Calculated properties

| Compound | Symmetry | Case | Method | Remark | Result |
|---|---|---|---|---|---|
| HfZrTi2S8 | C2/m | sheet, 2 layers | rev-vdW-DF2 | - | ionization potential 6.23 eV |
| rhombohedral V2IrC | R3m | - | DFT-PBEsol | - | elastic Debye temperature 547.6 K |
| orthorhombic PtCuAl6 | Pmmm | - | DFT-r2SCAN | - | energy of formation -0.31 eV per atom |
| orthorhombic Hf3TiIn | Cmcm | (001) face, 6.5 Å thick film | GAM | doubtful: it includes the strain energy of another functional's geometry | surface energy 2.01 J/m² |
| Fe2CoGaC | P2/m | S substituting for C, 1 in 6 | r2SCAN+rVV10 | doubtful: it includes the strain energy of another functional's geometry | substitution energy 0.35 eV |
| trigonal CaMn2As2 | P-3m1 | Si at the As position, sublattice concentration 1/12 | DFT-PBEsol | - | density of states within about 0.4 eV of the Fermi level 0.496 states/eV per atom; spin polarisation near the Fermi level -3.23 %; net spin moment of the cell 0.266 μB; largest spin moment on one atom 3.301 μB |
| triclinic VRuO3 | P-1 | (010) face, 4.2 Å thick film | DFT-PBEsol | - | ionization potential 5.23 eV |
| monoclinic InGaAl3N5 | Cm | C at the N position (next to 2 Al, 1 Ga and 1 In), sublattice concentration 1/15 | DFT (LDA) | - | net spin moment of the cell 1 μB; largest spin moment on one atom 0.458 μB |
| monoclinic Sc4AuSe3 | P2/c | (010) face, 7.7 Å thick film | DFT-PBEsol | - | surface energy 1.31 J/m² |
| tetragonal Si7C | I-42m | (100) face, 7.8 Å thick film | TASK | doubtful: the gap is so narrow that the bands may be crossed or inverted | theoretical smallest direct gap 0.060 eV |
| tetragonal In2Ga2AlAs5 | I-4m2 | - | PET-OMAD-S (machine-learned potential) | without LO-TO splitting | top optical phonon 355 cm⁻¹ |
| tetragonal Ca2Pd3AuSi4 | P-4m2 | neutral vacancy on the Ca sublattice, 40 atoms per supercell, pure elements as reference | DFT-HSE06 | doubtful: it includes the strain energy of another functional's geometry | defect formation energy 3.73 eV |